- the reaction IrCp(CO)2(g) + 5 HCOOH(g) → Ir(s) + 12 CO(g) + 15/2 H2(g): RPBE//rev-vdW-DF2 (remark: this method missed its lab check, putting depositions too far uphill) electronic energy change of the reaction, ΔE 11.24 eV, reaction Gibbs energy at 200 °C with all gaseous species at partial pressures of 1 bar 0.19 eV, reaction Gibbs energy at 300 °C with all gaseous species at partial pressures of 1 bar -1.68 eV, reaction Gibbs energy at 400 °C with all gaseous species at partial pressures of 1 bar -3.56 eV
- the reaction MoO2Br2(g) + 3 CH3OH(g) → Mo(s) + 3 HCHO(g) + 2 HBr(g) + 2 H2O(g): r²SCAN+rVV10//rev-vdW-DF2 (remark: this method missed its lab check, putting depositions too far uphill) electronic energy change of the reaction, ΔE 4.46 eV, reaction Gibbs energy at 200 °C with all gaseous species at partial pressures of 1 bar 2.07 eV, reaction Gibbs energy at 300 °C with all gaseous species at partial pressures of 1 bar 1.67 eV, reaction Gibbs energy at 400 °C with all gaseous species at partial pressures of 1 bar 1.27 eV
- reaction TaBr5(g) + Si2Cl6(g) + 11/2 H2(g) → TaSi2(s) + 5 HBr(g) + 6 HCl(g): r²SCAN+rVV10//rev-vdW-DF2 (remark: this method missed its lab check, putting depositions too far uphill) electronic energy change of the reaction, ΔE 7.25 eV, reaction Gibbs energy at 200 °C with all gaseous species at partial pressures of 1 bar 4.65 eV, reaction Gibbs energy at 300 °C with all gaseous species at partial pressures of 1 bar 4.13 eV, reaction Gibbs energy at 400 °C with all gaseous species at partial pressures of 1 bar 3.62 eV
- ruthenium deposition via RuO₄(g) + 4 H₂(g) → Ru(s) + 4 H₂O(g): RPBE//rev-vdW-DF2 (remark: this method missed its lab check, putting depositions too far uphill) electronic energy change of the reaction, ΔE -5.98 eV, reaction Gibbs energy at 200 °C with all gaseous species at partial pressures of 1 bar -5.02 eV, reaction Gibbs energy at 300 °C with all gaseous species at partial pressures of 1 bar -4.97 eV, reaction Gibbs energy at 400 °C with all gaseous species at partial pressures of 1 bar -4.91 eV
- reaction 3 Al(CH3CH(CH2)CH3)3(g) + Ti(N(CH3)2)4(g) → Al3Ti(s) + 9 CH3C(CH2)CH3(g) + 4 CH3NCH2(g) + 13/2 H2(g): r²SCAN+rVV10//rev-vdW-DF2 (remark: this method missed its lab check, putting depositions too far uphill) electronic energy change of the reaction, ΔE 12.53 eV, reaction Gibbs energy at 200 °C with all gaseous species at partial pressures of 1 bar -0.10 eV, reaction Gibbs energy at 300 °C with all gaseous species at partial pressures of 1 bar -2.32 eV, reaction Gibbs energy at 400 °C with all gaseous species at partial pressures of 1 bar -4.55 eV
- reaction Rh(C2H4)2(acac)(g) + 9/2 CH3OH(g) → Rh(s) + Hacac(g) + 9/2 HCHO(g) + 4 CH4(g), Hacac: acetylacetone (enol), acac: acetylacetonate: optB88-vdW//rev-vdW-DF2 (remark: this method missed its lab check, putting depositions too far uphill) electronic energy change of the reaction, ΔE 0.39 eV, reaction Gibbs energy at 200 °C with all gaseous species at partial pressures of 1 bar -2.85 eV, reaction Gibbs energy at 300 °C with all gaseous species at partial pressures of 1 bar -3.40 eV, reaction Gibbs energy at 400 °C with all gaseous species at partial pressures of 1 bar -3.94 eV
- the reaction 29/4 Ni2Si(s) + NiCp(NO)(g) → 1/2 Ni31Si12(s) + 1/4 Si3N4(s) + 1/2 SiO2(s) + 15/4 C(s) + 5/4 CH4(g): rev-vdW-DF2 (remark: this method missed its lab check, putting depositions too far uphill) electronic energy change of the reaction, ΔE -7.29 eV, reaction Gibbs energy at 200 °C with all gaseous species at partial pressures of 1 bar -7.07 eV, reaction Gibbs energy at 300 °C with all gaseous species at partial pressures of 1 bar -7.02 eV, reaction Gibbs energy at 400 °C with all gaseous species at partial pressures of 1 bar -6.96 eV
- reaction 1/2 IrSi(s) + Ir(C2H4)2Cp(g) → 1/2 Ir3Si(s) + 23/4 C(s) + 13/4 CH4(g): optB88-vdW//rev-vdW-DF2 (remark: this method missed its lab check, putting depositions too far uphill) electronic energy change of the reaction, ΔE -5.24 eV, reaction Gibbs energy at 200 °C with all gaseous species at partial pressures of 1 bar -6.54 eV, reaction Gibbs energy at 300 °C with all gaseous species at partial pressures of 1 bar -6.79 eV, reaction Gibbs energy at 400 °C with all gaseous species at partial pressures of 1 bar -7.02 eV
- reaction 2 Ni(dmap)2(g) + SiH3CH3(g) → Ni2Si(s) + 4 CH3N(CH3)CH2C(CH3)O(g) + 3 H2(g) + CH4(g), dmap: 1-dimethylamino-2-propoxide: r²SCAN+rVV10//rev-vdW-DF2 (remark: this method missed its lab check, putting depositions too far uphill) electronic energy change of the reaction, ΔE 0.74 eV, reaction Gibbs energy at 200 °C with all gaseous species at partial pressures of 1 bar -4.18 eV, reaction Gibbs energy at 300 °C with all gaseous species at partial pressures of 1 bar -5.06 eV, reaction Gibbs energy at 400 °C with all gaseous species at partial pressures of 1 bar -5.95 eV
- reaction IrCp(CO)2(g) + AlI3(g) + 1/2 H2(g) → IrAl(s) + CpH(g) + 2 CO(g) + 3/2 I2(g): optB88-vdW//rev-vdW-DF2 (remark: this method missed its lab check, putting depositions too far uphill) electronic energy change of the reaction, ΔE 2.10 eV, reaction Gibbs energy at 200 °C with all gaseous species at partial pressures of 1 bar 0.80 eV, reaction Gibbs energy at 300 °C with all gaseous species at partial pressures of 1 bar 0.54 eV, reaction Gibbs energy at 400 °C with all gaseous species at partial pressures of 1 bar 0.28 eV
- reaction 31 Ni(CH2CHCH2)Cp(g) + 6 Si2Cl6(g) + 18 H2(g) → Ni31Si12(s) + 31 CpH(g) + 31 CH2CCH2(g) + 36 HCl(g): r²SCAN+rVV10//rev-vdW-DF2 (remark: this method missed its lab check, putting depositions too far uphill) electronic energy change of the reaction, ΔE 39.80 eV, reaction Gibbs energy at 200 °C with all gaseous species at partial pressures of 1 bar 3.45 eV, reaction Gibbs energy at 300 °C with all gaseous species at partial pressures of 1 bar -3.52 eV, reaction Gibbs energy at 400 °C with all gaseous species at partial pressures of 1 bar -10.33 eV
- reaction 2 CoCp(CO)2(g) + 1/2 Si2Cl6(g) + 5/2 H2(g) → Co2Si(s) + 2 CpH(g) + 4 CO(g) + 3 HCl(g): optB88-vdW//rev-vdW-DF2 (remark: this method missed its lab check, putting depositions too far uphill) electronic energy change of the reaction, ΔE 4.50 eV, reaction Gibbs energy at 200 °C with all gaseous species at partial pressures of 1 bar 1.48 eV, reaction Gibbs energy at 300 °C with all gaseous species at partial pressures of 1 bar 0.88 eV, reaction Gibbs energy at 400 °C with all gaseous species at partial pressures of 1 bar 0.29 eV
- reaction Co(tmeda)Cl2(g) + 6 SiH3Cl(g) → CoSi2(s) + tmeda(g) + 4 SiCl2(g) + 9 H2(g), tmeda: tetramethylethylenediamine: RPBE//rev-vdW-DF2 (remark: this method missed its lab check, putting depositions too far uphill) electronic energy change of the reaction, ΔE 3.00 eV, reaction Gibbs energy at 200 °C with all gaseous species at partial pressures of 1 bar -1.57 eV, reaction Gibbs energy at 300 °C with all gaseous species at partial pressures of 1 bar -2.40 eV, reaction Gibbs energy at 400 °C with all gaseous species at partial pressures of 1 bar -3.25 eV
- the reaction Co(CH2CHCH2)(CO)3(g) + SiH3Cl(g) → CoSi(s) + 1/2 C2H4(g) + C2H2(g) + 3 CO(g) + 3/2 H2(g) + HCl(g): rev-vdW-DF2 (remark: this method missed its lab check, putting depositions too far uphill) electronic energy change of the reaction, ΔE 4.25 eV, reaction Gibbs energy at 200 °C with all gaseous species at partial pressures of 1 bar 0.63 eV, reaction Gibbs energy at 300 °C with all gaseous species at partial pressures of 1 bar -0.04 eV, reaction Gibbs energy at 400 °C with all gaseous species at partial pressures of 1 bar -0.71 eV
- the reaction Mo(PF3)6(g) + 4 SiH3Cl(g) → MoSi2(s) + 6 PF3(g) + 2 SiCl2(g) + 6 H2(g): rev-vdW-DF2 (remark: this method missed its lab check, putting depositions too far uphill) electronic energy change of the reaction, ΔE 3.87 eV, reaction Gibbs energy at 200 °C with all gaseous species at partial pressures of 1 bar -2.92 eV, reaction Gibbs energy at 300 °C with all gaseous species at partial pressures of 1 bar -4.18 eV, reaction Gibbs energy at 400 °C with all gaseous species at partial pressures of 1 bar -5.44 eV
- reaction NiCp(NO)(g) + 2 Al(CH3)3(g) → NiAl(s) + Al(CH3)2Cp(g) + HCN(g) + CO(g) + 3/2 H2(g) + 2 CH4(g): rev-vdW-DF2 (remark: this method missed its lab check, putting depositions too far uphill) electronic energy change of the reaction, ΔE -1.52 eV, reaction Gibbs energy at 200 °C with all gaseous species at partial pressures of 1 bar -3.69 eV, reaction Gibbs energy at 300 °C with all gaseous species at partial pressures of 1 bar -4.07 eV, reaction Gibbs energy at 400 °C with all gaseous species at partial pressures of 1 bar -4.46 eV